Calculations on PdCoTi2La (I4mm) with DFT-PBEsol yield a bulk modulus of 113 GPa. With DFT-PBEsol, we obtain for Mo2CuC (P63/mmc) a bulk modulus of 221 GPa. With rVV10, we obtain for Au2P2Se3O (Cm) a bulk modulus of 35 GPa. With DFT-r2SCAN, we obtain for VWMoRu (F-43m) a bulk modulus of 282 GPa. Calculations on ScLa3S4 (Pm-3m) with DFT-HSE06 yield a bulk modulus of 89 GPa. Calculations on CoCa2O3 (P-3m1) with PET-OMat-S (machine-learned potential) yield a bulk modulus of 119 GPa. With PET-OMAD-S (machine-learned potential), we obtain for Ga4P2AsSb (I-42m) a bulk modulus of 66 GPa. Calculations on Pb2GaNbO6 (P4/mmm) with DFT-PBEsol yield a bulk modulus of 179 GPa.